Simulation summary

When the etch step (*Si)2(*SiF)Si• + C2F6(g) → (*Si)2(*SiF)SiF + CF3(CF2)(g) (the dangling bond taking F from C2F6) on Si(100)-(2×1) slab fully F-capped at the dimers, one F per dimer atom (1.18 nm² surface cell) is calculated with rev-vdW-DF2//r2SCAN+rVV10 (remark: r2SCAN+rVV10 missed its lab check on barriers; its electronic state is in doubt; semilocal DFT tends to lower or remove radicals' barriers), the forward activation barrier starting from the adsorbed reactant is 0.86 eV, the apparent activation barrier relative to the separated reactants is 0.63 eV, the backward barrier from the adsorbed product state is 1.17 eV and the largest cumulative energy rise from any state to a later one on the reaction and desorption pathway is 0.86 eV. We ran ωB97M-V//r2SCAN+rVV10 with a CCSD(T) cluster correction on the reaction SiH3Cl(g) → SiH2Cl* + H* (dissociative adsorption; SiH2Cl goes to the Ge atom and H to the Si atom) at the two atoms of one dimer (bare Si and bare Ge) on Si(001)-(2×1):H surface, apart from the reacting sites (2.36 nm² surface cell) (remark: r2SCAN+rVV10 missed its lab check on barriers) and found that its surface reaction barrier from the adsorbed reactant, E_act is 0.25 eV, its relative energy of the transition state (zero = separated reactants) is -0.16 eV and its reverse activation barrier Ea(rev) is 2.10 eV. When the reaction Si-N + H2S → Si-SH + H-N of one molecule with one Si-N bond in Si3N4 with an amorphous structure (at a typical 1.81 Å bond making Si–N–Si angles of 114° and 125°, target Si bonded to 4 N, leaving N to 3 Si) is calculated with r2SCAN on r2SCAN+rVV10 geometries (remark: barely checked against measurements; a learned potential made the glass; other bonds change too; probably about 0.2 eV too low, to judge by coupled cluster on molecules; the highest of 2 saddles; includes the molecule's move from another atom, where it may react more easily; a higher saddle may lie on the way), the activation energy Ea from the lowest-energy pre-reaction state at the bond is 1.01 eV. We ran HSE06-D3(BJ)//r2SCAN+rVV10 on the reaction O-H* + SiMe2(tBu)(NMe2) → O-SiMe2(tBu)* + HNMe2 (SiMe2(tBu)(NMe2) = (tert-butyl)(dimethylamino)dimethylsilane) on amorphous Al2O3 with 7.2 OH per nm² (1.11 nm² cell) (remark: r2SCAN+rVV10 missed its lab check on barriers; one patch of a glass that a learned potential made; the saddle may be that of another motion; the slab has a lower form) and found that its ETS − EIS, with the adsorbed state as initial state (IS) is 1.31 eV and its ΔETS (vs. separated reactants) is 0.15 eV. We ran RPBE//r2SCAN+rVV10 on the reaction O-H* + (O)2TaCl3* → (O)3TaCl2* + HCl (later ligand exchange; following O-H* + TaCl5 → O-TaCl4* + HCl and then O-H* + O-TaCl4* → (O)2TaCl3* + HCl; the grafted Ta is bonded to two O of the surface) on amorphous SiO2 surface bearing 4.1 OH groups per nm² (1.45 nm² surface cell) (remark: r2SCAN+rVV10 missed its lab check on barriers; may be largely strain; one patch of a glass that a learned potential made) and found that its activation energy barrier (Ea) is 1.30 eV and its backward barrier from the adsorbed products is 0.55 eV. We ran rev-vdW-DF2//r2SCAN+rVV10 on the reaction HfCpCl3 → HfCl3* + C5H5* (HfCpCl3 = trichloro(cyclopentadienyl)hafnium) on bare Cu(111) slab (0.88 nm² supercell) (remark: r2SCAN+rVV10 missed its lab check on barriers) and found that its ETS − EIS, with the adsorbed state as initial state (IS) is 0.97 eV and its ΔETS (vs. separated reactants) is 0.31 eV.